{"formula": "hafnium titanium niobium nitride (HfTiNbN₃)", "sg": "P3m1", "case": "(112̄0) surface, slab thickness = 9.3 Å", "xc": "HSE06", "density of states within about 0.2 eV of the Fermi energy [states/eV per atom]": 0.314}
{"formula": "GaAl₇Co₂Rh₂Ir₄", "sg": "C2/m", "case": "pair in the close arrangement", "xc": "HISS", "remark": "doubtful", "density of states within about 0.4 eV of the Fermi energy [states/eV per atom]": 0.251}
{"formula": "intermetallic Pd₂Au₂Al", "sg": "I4/mmm", "case": "(001) surface, slab thickness = 9.0 Å", "xc": "LDA", "density of states within about 0.2 eV of the Fermi energy [states/eV per atom]": 0.273}
{"formula": "intermetallic La₃Rh₂Pt₇", "sg": "C2/m", "xc": "r2SCAN", "density of states within about 0.4 eV of the Fermi energy [states/eV per atom]": 0.696}
{"formula": "tin molybdenum oxide (SnMoO₄)", "sg": "I4₁md", "case": "(110) surface, slab thickness = 4.7 Å", "xc": "N12", "remark": "not the ground state", "magnetization M [μB per atom]": 0.00}
{"formula": "Al2SiSe", "sg": "I-42d", "case": "(110) surface, 10.1 Å film", "xc": "HSE06", "remark": "doubtful: it includes the strain energy of another functional's geometry", "surface energy per unit area [J m-2]": 0.75}
{"formula": "Hf4FePt", "sg": "P4/mcc", "case": "(101) surface, 4.2 Å film", "xc": "r2SCAN+rVV10", "vacuum work function [eV]": 3.83}
{"formula": "GaIn₃PAs₃", "sg": "Cm", "case": "(010) surface, slab thickness = 8.4 Å", "xc": "PBEsol+D3", "calculated lowest direct bandgap [eV]": 1.122}
{"formula": "barium cobalt rhodium germanide (BaCoRhGe₂)", "sg": "I4̄m2", "case": "(100) surface, slab thickness = 8.1 Å", "xc": "r2SCAN", "density of states within about 0.2 eV of the Fermi energy [states/eV per atom]": 0.590}
{"formula": "Ru3Pt", "sg": "P63/mmc", "case": "Pd substituting for Ru, 1 in 18", "xc": "HSE06", "density of states within about 0.4 eV of the Fermi energy [states/eV per atom]": 0.821}
{"formula": "Pb₄GeTe₅", "sg": "R3̄m", "case": "(112̄0) surface, slab thickness = 4.5 Å", "xc": "HSE06", "calculated Eg [eV]": 1.47}
{"formula": "SrCa3Cu4", "sg": "P3m1", "case": "Ag substituting for Cu (site 2 of 4), 1 in 16", "xc": "r2SCAN+rVV10", "remark": "doubtful: it includes the strain energy of another functional's geometry", "substitution energy E_sub [eV]": -0.05}
{"formula": "ordered Mg₀.₄Cd₀.₆S", "sg": "R3̄m", "case": "(112̄0) surface, slab thickness = 5.6 Å", "xc": "HSE06", "ionization energy [eV]": 5.09}
{"formula": "iron gallium silicide (Fe₃GaSi₂)", "sg": "P6/mmm", "case": "neutral C interstitial defect, 36-atom simulation cell", "xc": "HSE06", "density of states within about 0.4 eV of the Fermi energy [states/eV per atom]": 0.257, "electron spin polarization in an energy window around EF [%]": -17.07, "largest local spin magnetic moment μ_spin [μ_B]": 2.468}
{"formula": "ZrVO4", "sg": "C2/m", "case": "neutral Zr vacancy, 36-atom cell, from the pure elements", "xc": "r2SCAN+rVV10", "remark": "doubtful: it includes the strain energy of another functional's geometry", "formation energy E_f [eV]": 9.12}
{"formula": "InGa3N2As2", "sg": "R3m", "case": "Si substituting for N (next to 3 Ga and 1 In), 1 in 8", "xc": "PET-MAD-S 1.6 (machine-learned potential)", "substitution energy E_sub [eV]": 0.47}